First-principles data

According to TM, a neutral vacant Li site (Va_Li) in a sheet of H2 Li1 N1 (48-atom cell) (remark: doubtful: the moment doesn't fit the electron count, so bands are partly filled on this k-mesh) has a net μ_spin per cell of 0.668 μ_B and a max. atomic spin moment ms of 0.080 μ_B.
According to DFT-HSE06, Co1 Li2 Mg1 N2 in R3m, no. 160 (remark: not the ground state) has a max. atomic spin moment ms of 2.528 μ_B.
According to DFT-r2SCAN, the neutral Pt self-interstitial (Pt_i) in Pt2 Sr1 Zr2 in I4/mmm, no. 139 (25-atom cell) has a DOS within ~0.4 eV of EF of 0.530 states/eV per atom.
According to r²SCANh, Bi6 Rh12 Se1 Te17 in P1, no. 1 has a computed energy of the lowest unoccupied state relative to the highest occupied state of 0.000 eV.
According to rMS-RPBEl, the (101) surface plane of Ni2 Pd1 Ti3 in P4/mmm, no. 123 (10.8 Å film) has a DOS within ~0.2 eV of EF of 1.067 states/eV per atom.
According to DFT-r2SCAN, a neutral Al antisite on the Sb site (Al_Sb) (next to 4 Al) in Al4 Ga2 P3 Sb3 in Pm, no. 6 (48-atom cell) has a computed energy of the lowest unoccupied state relative to the highest occupied state of 0.000 eV.
At the DFT-r2SCAN level, the (110) surface plane of Cs2 Te3 in Cmc21, no. 36 (6.9 Å film) shows an electron affinity of 2.72 eV.
According to SOGGA, a substitutional Mo impurity at the Ti site (Mo_Ti) (next to 12 Nb and 2 Ti) in Nb13 Ti3 in Amm2, no. 38 (1 in 6) has a DOS within ~0.4 eV of EF of 1.454 states/eV per atom.
According to MACE-MPA-0 (machine-learned potential), the (110) surface plane of In2 Sb1 Te1 in P4/mmm, no. 123 (12.2 Å film) has a surface energy γ of 0.18 J/m^2.
At the DFT-HSE06 level, NaAgO in Cmme shows a computed maximum gap around the Fermi energy of 2.053 eV and a computed energy of the lowest unoccupied state relative to the highest occupied state of 2.053 eV.
At the DFT-HSE06 level, the (110) surface plane of Al1 Cu2 Ta1 in P4/mmm, no. 123 (10.1 Å film) shows a DOS within ~0.2 eV of EF of 0.426 states/eV per atom.
According to HISS, the (100) surface plane of Ni1 O4 Ta1 in I41md, no. 109 (9.8 Å film) has an ionization energy of 9.12 eV.
According to DFT-HSE06, a slab cut parallel to the (110) plane of Ag1 Ga1 Pd2 (about 8 Å thick, with Li for the outermost Ag) (remark: doubtful) has a DOS within ~0.2 eV of EF of 0.220 states/eV per atom.
According to DFT-HSE06, Te substituting for Sb (site 3 of 3) in Ga6AlAsSb6 in Imm2 (1 in 12) (remark: doubtful) has a substitutional energy of 0.60 eV.
At the MACE-MPA-0 (machine-learned potential) level, a neutral Ni antisite on the Mo site (Ni_Mo) in Mo1 Ni2 Si2 in P4/mbm, no. 127 (30-atom cell, from the pure elements) shows an E_form of 0.09 eV.
According to DFT-HSE06, Cu1 Sr2 in C2/m, no. 12 has a computed electronic band gap of 0.00 eV.
At the DFT-HSE06 level, the (100) surface of SrIn2I4 in C2/m (12.2 Å film) shows a computed Eg^dir of 3.285 eV.
According to MS0, Br13 Cs6 Li9 S2 in P1, no. 1 (middle pair) (remark: doubtful: it includes the strain energy of another functional's geometry) has a defect pairing energy (negative when pairing is favourable) of -1.486 eV.
At the rVV10 level, Hf2 Te6 Ti1 in R-3, no. 148 shows an E_f of -0.71 eV per atom.
According to DFT-r2SCAN, a substitutional Sn impurity at the Ge site (Sn_Ge) (site 2 of 3) in Ge4 La1 Rh2 Y1 in C2/m, no. 12 (1 in 16) has a substitutional energy of 0.45 eV.
At the DFT-PBEsol level, a substitutional Li impurity at the Te site (Li_Te) (site 3 of 5) in Ga7 Te10 in R32, no. 155 (1 in 20) shows a computed maximum gap around the Fermi energy of 0.512 eV and a computed energy of the lowest unoccupied state relative to the highest occupied state of 0.000 eV.
At the MACE-MPA-0 (machine-learned potential) level, the (110) surface plane of Pt1 Si1 Sm1 in I41md, no. 109 (5.9 Å film) shows a surface energy γ of 1.19 J/m^2.
At the DFT-HSE06 level, a substitutional O impurity at the C site (O_C) (site 2 of 5) in 15R-silicon carbide (1 in 35) shows a computed maximum gap around the Fermi energy of 2.474 eV and a computed energy of the lowest unoccupied state relative to the highest occupied state of 0.000 eV. As measured, undoped SiC (15R, R3m) has a band gap of 3.0 eV (indirect).
At the DFT (LDA) level, a neutral vacant Cu site (Va_Cu) (10-fold site) in Cu8 Ni4 Y1 in C2/m, no. 12 (26-atom cell, from the pure elements) (remark: doubtful: it includes the strain energy of another functional's geometry) shows an E_form of 1.60 eV.